- zinc-blende boron phosphide (space group No. 216), interstitial Ta, net charge +1 e: DFT (PBEsol) (remark: from a small supercell, whose images affect the defect strongly) 4th to 6th shortest Ta–P interatomic distance 2.50 Å, Ta–P stretching force constant for the 4th to 6th nearest P atoms 9.4 eV/Å²